Calculated properties

[PBEsol] CuAl2 (I4/mcm), randomly placed Pd atoms on Cu sites, 2.9 per 100 lattice sites, or 9% of the Cu sites: typical Pd–Pd nearest-neighbor distance = 4.72 Å, typical shortest Pd–Cu distance for each Pd atom = 2.50 Å, typical shortest Pd–Al distance for each Pd atom = 2.57 Å, typical Cu–Cu nearest-neighbor distance = 2.42 Å, typical shortest Cu–Al distance for each Cu atom = 2.54 Å, typical Al–Al nearest-neighbor distance = 2.71 Å